First-principles data

- cyclo[CCCCHCHCH]* → CCHCHCHCC* on Ru(10-15): harmonic transition-state theory on optB88-vdW//rev-vdW-DF2 (remark: the same calculation in rev-vdW-DF2 missed its lab check on barriers; no saddle, as the path falls straight to the products) log10 of the forward rate constant in s⁻¹ (200 °C) 8.0, log10 of the forward rate constant in s⁻¹ (300 °C) 8.8, log10 of the forward rate constant in s⁻¹ (400 °C) 9.4, log10 of the backward rate constant in s⁻¹ (300 °C) 0.3
- splitting of surface-bound AlH into adsorbed aluminum and hydrogen atoms on Mo(110): harmonic transition-state theory on rev-vdW-DF2 (remark: this method missed its lab check on barriers) log10 of the forward rate constant in s⁻¹ (200 °C) 11.4, log10 of the forward rate constant in s⁻¹ (300 °C) 11.7, log10 of the forward rate constant in s⁻¹ (400 °C) 11.9, log10 of the backward rate constant in s⁻¹ (300 °C, per site at unit coverages) 9.1
- reaction TaNBr* + H* → TaN* + HBr* on N-terminated ε-TaN(10-11): harmonic transition-state theory on optB88-vdW//rev-vdW-DF2 (remark: the same calculation in rev-vdW-DF2 missed its lab check on barriers; probably too high; only an estimate, as no saddle converged) log10 of the forward rate constant in s⁻¹ (200 °C, per site at unit coverages) -21.7, log10 of the forward rate constant in s⁻¹ (300 °C, per site at unit coverages) -15.5, log10 of the forward rate constant in s⁻¹ (400 °C, per site at unit coverages) -11.0, log10 of the backward rate constant in s⁻¹ (300 °C, per site at unit coverages) 7.9
- the reaction CH2N* → CH2* + N* on Si-terminated NbSi2(10-12): harmonic transition-state theory on RPBE//rev-vdW-DF2 (remark: the surface itself rearranges) log10 of the forward rate constant in s⁻¹ (200 °C) 3.8, log10 of the forward rate constant in s⁻¹ (300 °C) 5.4, log10 of the forward rate constant in s⁻¹ (400 °C) 6.5, log10 of the backward rate constant in s⁻¹ (300 °C, per site at unit coverages) 0.9
- reaction Ni(CH3CH(CH3)NC(CH2)NCH(CH3)CH3)(iPr-amd)* → Ni(iPr-amd)* + CH3CH(CH3)NC(CH2)NCH(CH3)CH3* on Si-terminated NiSi2(111), iPr-amd: N,N'-diisopropylacetamidinate: harmonic transition-state theory on rev-vdW-DF2 (remark: this method missed its lab check on barriers; close to its periodic image, so may depend on the cell's size) log10 of the forward rate constant in s⁻¹ (200 °C) 11.2, log10 of the forward rate constant in s⁻¹ (300 °C) 11.4, log10 of the forward rate constant in s⁻¹ (400 °C) 11.6, log10 of the backward rate constant in s⁻¹ (300 °C, per site at unit coverages) -1.6
- ScCl<sub>3</sub>* → ScCl<sub>2</sub>* + Cl* on H-precovered Al/Sc-terminated Al<sub>3</sub>Sc(111) (10.3 H/nm²), supercell area of 1.16 nm²: harmonic transition-state theory on RPBE//rev-vdW-DF2 (remark: the barrier may be far too high, as the path may not begin at the reactant's lowest pose; the layer rearranges into a higher form than its reference, and a lower one may exist; may be too fast, as any rise to the separated fragments isn't counted) log10 of the forward rate constant in s⁻¹ (200 °C) 3.5, log10 of the forward rate constant in s⁻¹ (300 °C) 5.1, log10 of the forward rate constant in s⁻¹ (400 °C) 6.2, log10 of the reaction probability per collision from the gas (300 °C, if the layer doesn't block it) -2.7
- reaction Ni(tmeda)Cl2* → Ni(CH3N(CH3)CH2CHN(CH3)CH3)Cl2* + H* on Al/Ni-terminated NiAl(110) precovered with 12.2 Al per nm², 1.64 nm² cell, tmeda: tetramethylethylenediamine: harmonic transition-state theory on RPBE//rev-vdW-DF2 (remark: an adsorbed state may be short-lived; it may split as it lands; the surface itself rearranges; only an estimate, as no saddle converged; may be too fast, as any rise to the separated fragments isn't counted; may be bound too weakly, as this method favours another spin) log10 of the forward rate constant in s⁻¹ (200 °C) 3.1, log10 of the forward rate constant in s⁻¹ (300 °C) 5.0, log10 of the forward rate constant in s⁻¹ (400 °C) 6.3
- reaction Ir(hfac)(CO)2* + H* → Ir(CO)2* + Hhfac* on Ir(111), Hhfac: hexafluoroacetylacetone (enol), hfac: hexafluoroacetylacetonate: harmonic transition-state theory on r²SCAN+rVV10//rev-vdW-DF2 (remark: the same calculation in rev-vdW-DF2 missed its lab check on barriers; the saddle is only one stage's, and another may be higher; DFT didn't follow the whole path) log10 of the forward rate constant in s⁻¹ (200 °C, per site at unit coverages) 1.6, log10 of the forward rate constant in s⁻¹ (300 °C, per site at unit coverages) 3.6, log10 of the forward rate constant in s⁻¹ (400 °C, per site at unit coverages) 5.0, log10 of the backward rate constant in s⁻¹ (300 °C, per site at unit coverages) 5.2
- reaction Me-amd* + O* → CH3NC(CH3)NCH2* + OH* on Rh(111), Me-amd: N,N'-dimethylacetamidinate: harmonic transition-state theory on RPBE//rev-vdW-DF2 log10 of the forward rate constant in s⁻¹ (200 °C, per site at unit coverages) -0.9, log10 of the forward rate constant in s⁻¹ (300 °C, per site at unit coverages) 1.5, log10 of the forward rate constant in s⁻¹ (400 °C, per site at unit coverages) 3.2, log10 of the backward rate constant in s⁻¹ (300 °C, per site at unit coverages) 2.8
- reaction CoCp(CO)2* → Co(cyclo[CCHCHCHCH])(CO)2* + H* on Si-terminated CoSi2(111) precovered with 1.3 Co(Cp) per nm², supercell area of 1.49 nm²: harmonic transition-state theory on RPBE//rev-vdW-DF2 (remark: an adsorbed state may be short-lived; the reactant is unbound in this method, so this means little) log10 of the forward rate constant in s⁻¹ (200 °C) 4.9, log10 of the forward rate constant in s⁻¹ (300 °C) 6.3, log10 of the forward rate constant in s⁻¹ (400 °C) 7.2
- reaction Mo((CH3)3CN)2* → Mo(CH3C(CH2)(CH3)N)((CH3)3CN)* + H* on Mo/N-terminated β-Mo2N(001): harmonic transition-state theory on rev-vdW-DF2 (remark: this method missed its lab check on barriers; the program warned about an electronic state) log10 of the forward rate constant in s⁻¹ (200 °C) 5.1, log10 of the forward rate constant in s⁻¹ (300 °C) 6.4, log10 of the forward rate constant in s⁻¹ (400 °C) 7.4, log10 of the backward rate constant in s⁻¹ (300 °C, per site at unit coverages) 5.3
- reaction C2H2* → 2 CH* on Al-terminated θ-CuAl2(001): harmonic transition-state theory on RPBE//rev-vdW-DF2 (remark: the surface itself rearranges) log10 of the forward rate constant in s⁻¹ (200 °C) -0.7, log10 of the forward rate constant in s⁻¹ (300 °C) 1.7, log10 of the forward rate constant in s⁻¹ (400 °C) 3.4, log10 of the backward rate constant in s⁻¹ (300 °C, per site at unit coverages) -5.9, log10 of the reaction probability per collision from the gas (300 °C) -0.4
- splitting of surface-bound OH into adsorbed hydrogen and oxygen atoms on W(110): harmonic transition-state theory on rev-vdW-DF2 (remark: this method missed its lab check on barriers) log10 of the forward rate constant in s⁻¹ (200 °C) 9.1, log10 of the forward rate constant in s⁻¹ (300 °C) 9.8, log10 of the forward rate constant in s⁻¹ (400 °C) 10.4, log10 of the backward rate constant in s⁻¹ (300 °C, per site at unit coverages) -2.1
- scission of SiClCH2CHCH2* into SiCH2CHCH2* and Cl* on Si-terminated MnP-type RhSi(011) (cell axes ordered b < a < c): harmonic transition-state theory on rev-vdW-DF2 (remark: this method missed its lab check on barriers) log10 of the forward rate constant in s⁻¹ (200 °C) 10.3, log10 of the forward rate constant in s⁻¹ (300 °C) 10.8, log10 of the forward rate constant in s⁻¹ (400 °C) 11.2, log10 of the backward rate constant in s⁻¹ (300 °C, per site at unit coverages) 9.1
- CHOH* ⟶ HCO* + H* at the Al-terminated (110) facet of γ-phase TiAl: harmonic transition-state theory on r²SCAN+rVV10//rev-vdW-DF2 (remark: the same calculation in rev-vdW-DF2 missed its lab check on barriers; the slab's lower magnetic state isn't used) log10 of the forward rate constant in s⁻¹ (200 °C) 9.2, log10 of the forward rate constant in s⁻¹ (300 °C) 9.9, log10 of the forward rate constant in s⁻¹ (400 °C) 10.3, log10 of the backward rate constant in s⁻¹ (300 °C, per site at unit coverages) -2.1
- elementary step TiHNCl* → TiNCl* + H* at the N/Ti-terminated (100) surface of TiN: harmonic transition-state theory on rev-vdW-DF2 (remark: this method missed its lab check on barriers) log10 of the forward rate constant in s⁻¹ (200 °C) -3.6, log10 of the forward rate constant in s⁻¹ (300 °C) -0.6, log10 of the forward rate constant in s⁻¹ (400 °C) 1.5, log10 of the backward rate constant in s⁻¹ (300 °C, per site at unit coverages) 9.4